At the PBEsol level, Ga<sub>2</sub>C [P6<sub>3</sub>/mmc, No. 194] shows a resistivity times mean free path, ρλ (along c) of 26.50 10⁻¹⁶ Ω m².

At the PBEsol+DMFT level, TiFeIrIn [F-43m] shows a largest lasting moment of a d shell in the paramagnet of 0.376 μB, a largest instantaneous moment of a d shell of 1.794 μB and a mass enhancement of the quasiparticles of 1.633.

According to PBEsol, In<sub>2</sub>ZnGeO<sub>6</sub> [R3, No. 146] has an electron effective mass of 0.18 m_e.

According to GAM, γ-TiCu [P4/nmm] (+1.2% biaxial strain in the (100) plane) has a density of states within about 0.2 eV of the Fermi level of 0.647 states/eV per atom, a mean Fermi velocity of 3.617 10⁵ m/s, an energy relative to the unstrained cell of 1.793 meV/atom and a mean in-plane stress, positive in tension of 1.726 GPa.

At the HSE06 level, Ba2HfS2Se2 [I4/mmm] (-1.2% biaxial strain in the (001) plane) shows a calculated smallest direct gap of 1.390 eV, an energy relative to the unstrained cell of 3.808 meV/atom and a mean in-plane stress, positive in tension of -1.815 GPa.

According to PBEsol, calcium ferrite-type In<sub>2</sub>SrO<sub>4</sub> has a lowest optical phonon at the zone centre (negative if imaginary) of 68.95 cm⁻¹.

At the WC level, CdAg<sub>2</sub>I<sub>4</sub> [P-42m, No. 111] shows a formation energy of -0.51 eV/atom.

At the HSE06 level, Zn<sub>2</sub>Ru<sub>2</sub>YC [P4/mmm, No. 123] shows a volume of 14.9 Å³/atom.

At the WC level, Cu<sub>4</sub>ScMg [F-43m, No. 216] (uniaxial ε_[111] = +2%, ε<sub>⊥</sub> = 0) shows a calculated band gap of 0.00 eV.

At the N12 level, AgRb<sub>2</sub>AsF<sub>6</sub> [Fm-3m, No. 225] (remark: without LO-TO splitting) shows a highest zone-center phonon of 468 cm-1.

According to HSE06, AgAuTe2 [P3m1] has a volume of 30.0 Å³/atom.

According to HISS, As2O3 [P31c] (at 5 GPa) has a calculated band gap of 4.27 eV. As measured, As2O3 (monoclinic, P21/c) at ambient pressure has a band gap of 4.0 eV.